1. Al2CuRh in C2/m: PBEsol energy of formation -0.5 eV per atom
2. cubic CoSe2 in Pa-3: PBE (remark: doubtful: it includes the strain energy of another functional's geometry) energy of formation -0.3 eV per atom [experimental value: formation enthalpy = -92.5 kJ/mol (298.15 K, from cell measurements at 343 to 431 K, electrochemical cell)]